Calculated properties

- MeNH2 adsorbed on fluorinated α-Al2O3(0001), with 15.3 bridging F per nm², coverage 0.73 per nm², intact: HSE06-D3//r2SCAN+rVV10 (remark: not checked against measurements) E_ads (negative for stable adsorption) -0.28 eV
- B2 NiAl (Pm-3m), Ag on Al's site: r2SCAN meta-GGA (remark: not checked against measurements) V_rel 4.2 Å3, slope of the defect formation energy versus biaxial strain in the (001) plane (tensile positive) -34 meV/%, ∂E_form/∂ε for [100] uniaxial loading with free lateral relaxation, tensile strain positive -10 meV/%
- reaction Rh(Cp)* → Rh(cyclo[CCHCHCHCH])* + H* on Si-terminated MnP-type RhSi(011) (axes b < a < c): rev-vdW-DF2 (remark: the barrier may be too low, as DFT didn't follow the whole path) C–H distance in the transition state, breaking bond 1.75 Å, modulus of the imaginary harmonic frequency of the transition structure on a rigid slab 556 cm-1, total net Bader charge of the adsorbed species in the TS geometry -0.42 e, ZPE difference between transition state and initial state -0.17 eV
- model SiOCH: methylated a-SiO₂, 2.8 Si-CH₃ nm⁻², 1.4 OH nm⁻², reaction EtOH → OEt* + H* (by O-H scission, opening one of the surface's Si-O bonds; EtOH = ethanol), A = 1.45 nm² per cell: HSE06-D3(BJ)//r2SCAN+rVV10 (remark: not checked against measurements; one patch of a glass that a learned potential made; the slab may have a lower form) reaction energy with the products still adsorbed, referenced to the separated reactants -0.83 eV
- Ru/W(110) (single adatom, 3% biaxial tensile strain): DFT (PBEsol) (remark: not checked against measurements) lowest-barrier direction's hop activation energy 0.862 eV
- Si–N bond scission by NH₄⁺/HF₂⁻ in water for the Si(NH₂)₂F-NHSiH₃ cluster model of silicon nitride, 3 additional explicit water molecules, 1 M preassociated etchant, associative pathway: r2SCAN-D4/SMD//B3LYP-D4 (remark: this method missed its lab check) Gibbs free energy of the product complex relative to the separated reactants at 25 °C -110.3 kJ/mol
- monoclinic Al7 N8 Sc1 (No. 8), beryllium atom occupying an aluminum lattice site (Be_{Al}), alloy with ordered site occupancy, 2a crystallographic site with 4 adjacent nitrogen atoms, 1.91 Å away on average: HSE06 hybrid DFT (remark: the host's gap may be too narrow; not checked against measurements) (0/1−) CTL above the VBM 1.37 eV, (0/1−) CTL below the CBM 4.01 eV
- (2×1) Si(100) with one hydrogen atom chemisorbed on each atom of the surface dimers, etch step (*O)(*Si)(*SiH)SiF + HF(g) + H2O(g) → (*O)(*SiH)SiF2 + *SiH + H2O(g) (HF breaking the Si-Si back bond, with H2O as the proton's relay; O inserted in one of its back bonds), simulation cell of 1.18 nm²: r2SCAN+rVV10 (remark: this method missed its lab check on barriers; a higher saddle may lie on the way; the saddle covers only a later part of the step; the saddle covers only part of the step) reverse barrier from the adsorbed products 1.87 eV
- InGaZnO₄ (amorphous, quench rate = 270 K/ps), O atom (bonded to 1 In, 1 Ga and 2 Zn at 1.90 to 2.19 Å), sample 1, generated by quenching, no defect introduced: LAK on r2SCAN geometries (remark: such values missed their lab check; a learned potential made the glass) ¹⁷O quadrupolar coupling constant C_Q 2.47 MHz
- amorphous In2O3, O atom (bonded to 4 In; to 3 In without the defect; 3.38 Å from the defect) at an O vacancy holding one H (charge -1; as H on metal; the missing O was bonded to 3 In; nearest metals In at 1.8 Å, In at 1.9 Å, In at 2.2 Å, In at 3.5 Å and In at 3.5 Å): HSE06 on r2SCAN geometries (remark: such values missed their lab check; a learned potential made the glass; it may ionize in a larger cell; metals trap two of the electrons, and in HSE06 such forms are almost never as stable as charge +1; the sign means little, as η is near 1) ¹⁷O quadrupolar coupling constant C_Q -2.45 MHz
- monoclinic HfO2 (P21/c), In on Hf's site next to a vacancy of O, charge +1, on the O site with 3 Hf at 2.04 to 2.14 Å: r2SCAN meta-GGA Bader atomic charge at a single O site (distance to defect centre: 2.1 Å) -1.28 e, Bader atomic charge at a single O site (distance to defect centre: 2.2 Å) -1.28 e, Bader atomic charge at a single O site (distance to defect centre: 2.3 Å) -1.32 e, Bader atomic charge at a single O site (distance to defect centre: 2.4 Å) -1.33 e, Bader atomic charge at a single Hf site (distance to defect centre: 2.8 Å) 2.61 e, Bader atomic charge at a single O site (distance to defect centre: 2.9 Å) -1.31 e
- O vacancy near the interface of amorphous Al₂O₃ on cubic bixbyite In₂O₃(001), 1.2 Å into the amorphous Al2O3 from interface 1, total charge 0, reaction: the O vacancy + H2 → 2 H on its cations: r2SCAN+rVV10 + transition-state theory with a kT/h prefactor (remark: one path at one site in one model; an end point may not be fully relaxed; a lower spin state wasn't relaxed; not checked against measurements) common logarithm of the zero-point-corrected back-reaction rate in s⁻¹ at 125 °C 0.6, common logarithm of the zero-point-corrected back-reaction rate in s⁻¹ at 400 °C 5.8
- hydroxylated monoclinic ZrO2(-111), with 4.5 bridging OH per nm², reaction O-H* + HfCl4 → O-HfCl3* + HCl at a full inhibitor layer of butanethiol (bound by BuSH + OH* → C4H9S* + H2O; 3.0 per nm²), 1.33 nm² cell: ωB97M-V//r2SCAN+rVV10 (remark: not checked against measurements; from a constrained structure, not a true saddle; the products lie above the transition state) ΔE_TS (vs. separated reactants) -1.52 eV, transition-state destabilization by the inhibitor (positive if raised), inhibited minus uninhibited surface at their respective best sites 0.89 eV
- cubic indium phosphide (No. 216), bismuth on a phosphorus site at a coherent twin boundary (CTB) on (111), rotation twin boundary, defect charge 0, with respect to the same defect in the bulk: PBEsol on rescaled r2SCAN geometries (VASP) (remark: not checked against measurements) segregation energy in a hexagonally stacked layer 1.3 Å from the fault centre towards the cation face -0.008 eV, segregation energy E_seg (negative if favorable) in locally cubic stacking, 2.1 Å from the fault center on the anion-face side 0.000 eV
- amorphous Ta₂O₅ with 4.7 OH/nm², reaction [C2H5O]* + MoCl5 → Cl* + [C2H5O]MoCl4 at a full inhibitor layer of ethanol (bound by EtOH + OH* → C2H5O* + H2O; 4.7 per nm²), less one molecule per cell,, A = 1.27 nm² per cell: HSE06-D3(BJ)//r2SCAN+rVV10 (remark: not checked against measurements; from a constrained structure, not a true saddle; one patch of a glass that a learned potential made; the slab has a lower form; the top may be a constrained point on the way into the layer) ΔE_TS (vs. separated reactants) -0.54 eV
- NH₂/NH₃-terminated AlN(0001), with NH₂ on 3/4 and NH₃ on 1/4 of the topmost Al atoms, reaction Mo(PhEt)2 → Mo(PhEt)* + PhEt (Mo(PhEt)2 = bis(ethylbenzene)molybdenum), A = 1.00 nm² per cell: r2SCAN+rVV10 (remark: this method missed its lab check on barriers; a lower path may exist; a structure isn't fully relaxed; from a constrained structure, not a true saddle; the polar slab has an unscreened field) ΔE_TS (vs. separated reactants) 0.52 eV
- gas-phase reaction Si5H12 + HF → Si(SiH3)3F + SiH4: transition-state theory on ωB97M(2)//PBE0-D3(BJ) (remark: not checked against measurements; the barrier from the reactants' complex may be much higher) lg(k′/s⁻¹) at 200 °C and 100 Pa coreactant partial pressure, pseudo-first-order -15.3, lg(k′/s⁻¹) at 300 °C and 100 Pa coreactant partial pressure, pseudo-first-order -11.9, lg(k′/s⁻¹) at 400 °C and 100 Pa coreactant partial pressure, pseudo-first-order -9.4
- hexagonal Au1 Mg3 (No. 194), r2SCAN-optimized geometry: r2SCAN + Boltzmann transport with a constant mean free path (remark: not checked against measurements) orbital MR (B ⊥ I, Bλ = 100 T nm, three-axis average) 1.8 %, orbital MR (B ⊥ I, Bλ = 1000 T nm, three-axis average) 38 %, orbital Δρ_∥/ρ_0 averaged over three axes at Bℓ = 100 T·nm 0.76 %, orbital Δρ_∥/ρ_0 averaged over three axes at Bℓ = 1000 T·nm 12 %
- wurtzite-phase AlN (0001) layer between two grounded Ta-terminated TaC (111) contacts, 8 cation layers thick, rock-salt TaC strained to match the film, abrupt interfaces, single domain: PBEsol on r2SCAN+rVV10 geometries (remark: not checked against measurements) out-of-plane internal field E_int in the film (positive if parallel to the polarization) -4.5 MV/cm
- cubic hafnium nitride (No. 225), silicon diffusion by exchange with a vacancy, substitutional on the N site, paired with V_N: PBEsol on r2SCAN geometries (remark: the same calculation in r2SCAN missed its lab check) activation energy of diffusion at a fixed vacancy concentration 3.40 eV
- amorphous multicomponent oxide with In, Ga and Zn cations in a mole ratio of 10:1:1, O atom (bonded to 4 In at 2.15 to 2.32 Å), sample 3, generated by quenching, no defect introduced: r2SCAN meta-GGA (remark: such values missed their lab check; a learned potential made the glass) ¹⁷O quadrupolar coupling constant C_Q -2.77 MHz, quadrupolar asymmetry parameter η_Q 0.27
- the reaction SiCl3F* → SiCl2F* + Cl* on Co/Si-terminated CoSi(100): r2SCAN+rVV10//rev-vdW-DF2 (remark: not checked against measurements; the slab's lower magnetic state isn't used) Δ_rE for separately adsorbed species -1.15 eV
- amorphous Ga-Zn-O with Ga:Zn = 5:1, O atom (neighbours Ga at 1.84 Å (which has 4 O), Ga at 1.86 Å (4 O), Zn at 2.00 Å (4 O); H at 2.29 Å; 2.3 Å from the defect) at interstitial H (charge 0; as H on metal; nearest metals Zn at 1.9 Å, Ga at 2.2 Å, Ga at 2.8 Å, Ga at 2.9 Å and Ga at 3.0 Å): LAK on r2SCAN geometries (remark: a learned potential made the glass; this form is never the stable one in HSE06) s-like net spin within the atom's PAW radius 0.007 electrons, atomic p spin population (PAW sphere) 0.081 electrons
- hydroxylated anatase TiO₂(001) at a terminal OH coverage of 4.7 nm⁻², surface Ti atom (bonded to 5 O, and to O of the adsorbate; 1.6 Å below the adsorbate-free surface's top heavy atom) beside intact adsorbed iPrOH, adsorbed at an areal density of 0.78/nm²: r2SCAN on r2SCAN+rVV10 geometries (remark: the real surface's full reconstruction is left out) ground-state partial charge on Ti from Bader analysis 2.34 e, Bader charge of Ti with the core hole (hole charge included) 2.13 e
- gaseous PtOCl2, name: dichlorooxoplatinum: ωB97M-V//ωB97X-D3(BJ) (remark: not checked against measurements; a ground state's spin is unsure; spin-contaminated; lacks the spin-orbit correction) vertical ionization potential 10.65 eV
- I atom elimination from NiI₂ upon gas-phase electron capture to leave the NiI⁻ anion: r2SCAN-D4//ωB97X-D3(BJ) (remark: not checked against measurements; a ground state's spin is unsure) 0 K thermochemical threshold energy 1.36 eV
- cubic iridium (No. 225), oxygen interstitial defect (Oᵢ): r2SCAN + defect scattering theory dilute-limit defect resistivity per at.% 4.25 μΩ cm per at.%
- the gas-phase dissociation V(NEtMe)4⁻ → V(NEtMe)3 + NEtMe⁻: ωB97M-V//ωB97X-D3(BJ) (remark: not checked against measurements) reaction energy for dissociation at 0 K 2.97 eV
- polar orthorhombic ZrO₂ (space group Pca2_1) with compensating V_O on 3.12% of O sites and La on 12.5% of cation sites, the dopants filling adjacent cation planes normal to the b axis in turn, variable-cell relaxation to zero stress, Zr₂₈La₄O₆₂ supercell: r2SCAN+rVV10 (remark: linear only in small fields) mean static dielectric constant at fixed strain 31.9, static dielectric tensor component ε_11 at fixed strain, with 1 along the long axis a 27.3, low-frequency dielectric constant along [010], clamped cell 27.4, ε_33^S (static, polar axis c) 41.1
- the gas-phase reaction ZnCl2(AsH3) → ZnCl2 + AsH3: a collision-limit estimate on ωB97M-V//PBE0-D3(BJ) (remark: not checked against measurements) log10(k∞,max/s⁻¹) at 200 °C 12.1, log10(k∞,max/s⁻¹) at 300 °C 12.6, log10(k∞,max/s⁻¹) at 400 °C 13.0
- amorphous SiOCN network in which 11% of the atoms are hydrogen (simulation cell Si₄₀O₄₀N₁₈C₁₀H₁₄), reaction Si-C + HF → Si-F + H-C of one molecule with one Si-C bond, a single 1.98 Å bond, picked for its low product energy, between the attacked Si (bound to 3 O, 1 C) and the leaving C (bound to 2 H, 2 Si, angles to the bond 101°, 102°, 140°): PBE0-D3(BJ) on r2SCAN+rVV10 geometries (remark: the same calculation in r2SCAN+rVV10 missed its lab check on reaction energies; the glass is a bond-switching model) energy of the product minus that of the free molecule plus the empty glass -3.56 eV
- Ga₂O₃ in the amorphous phase, Ga atom (bonded to 4 O; 3.55 Å from the defect) at interstitial H (charge -1; as a hydroxyl; nearest metals Ga at 2.5 Å, Ga at 2.5 Å, Ga at 2.6 Å, Ga at 2.7 Å and Ga at 2.7 Å): r2SCAN meta-GGA (remark: such values missed their lab check; a learned potential made the glass; metals trap two of the electrons, and in HSE06 such forms are almost never as stable as charge +1; includes a lasting rearrangement of the glass) ⁷¹Ga quadrupolar coupling constant C_Q 11.4 MHz, quadrupolar asymmetry parameter η_Q 0.79